* third intermediate in the aqueous cleavage of the Ge-N bond of GeF3-NHGe(OH)3 (a cluster model of the oxidised surface of a nitride of Ge) by OH⁻, 3 further explicit waters, etchant at 1 mol/L, associative path; at this point: adduct: ωB97M-V/SMD//B3LYP-D4 bond order (Wiberg) of the Ge–N linkage to the departing fragment 0.66, IAO partial charge of the central Ge 1.75 e, IAO partial charge of the leaving nitrogen atom -1.08 e